Calculations on O interstitial near the amorphous ZrO2/amorphous Al2O3 interface (located 4.3 Å inside the amorphous ZrO2 layer from interface 1, coordinated by 1 O + 2 Zr at charge +2 and by 3 Zr at charge -2) with HSE (remark: one site in one model; a metastable level; its depth differs with its charge; this method missed its lab check; includes rebonding) yield an E − EV of amorphous ZrO2 for the vertical -1 → -2 transition of 3.36 eV, a Franck-Condon relaxation energy in charge state -2 after the vertical transition from -1 of 1.82 eV and a ΔQ = (Σ mi ΔR_i²)^½ between charge states -1 and -2 of 16.5 amu^½ Å.